DFT results

When tetragonal La2Rh5Cu2In in P4/mbm, no. 127 is calculated with r2SCAN meta-GGA, the CIELAB lightness is 77, the a* is 1, the CIELAB b* is 4 and the C* is 4.
When orthorhombic Ca4PtGa3 in Pmm2, no. 25 is calculated with r2SCAN meta-GGA, the CIELAB lightness is 76, the a* is 8, the CIELAB b* is 2 and the C* is 8.
We ran r2SCAN meta-GGA on tetragonal LuFe4Al8 in I4/mmm, no. 139 and found that its CIELAB lightness is 75, its a* is 4, its CIELAB b* is 1 and its C* is 4.
When Sr2MgPt4In3 in P-4m2 is calculated with r2SCAN meta-GGA, the CIELAB lightness is 83, the a* is -2, the CIELAB b* is 15 and the C* is 15.
When monoclinic Rb2TlTeSe in P21/m, no. 11 is calculated with r2SCAN+rVV10, the CIELAB lightness is 49, the a* is 2, the CIELAB b* is -9 and the C* is 10.
We ran r2SCAN meta-GGA on monoclinic Nb2Mo2C3 in C2/m, no. 12 and found that its CIELAB lightness is 80, its a* is -2, its CIELAB b* is 4 and its C* is 4.
We ran r2SCAN meta-GGA on hexagonal Rh6Sn5B2 in P-62m, no. 189 and found that its CIELAB lightness is 75, its a* is 1, its CIELAB b* is 3 and its C* is 3.
When orthorhombic SrIrGa2 in Cmcm, no. 63 is calculated with r2SCAN meta-GGA, the CIELAB lightness is 80, the a* is -1, the CIELAB b* is 13 and the C* is 13.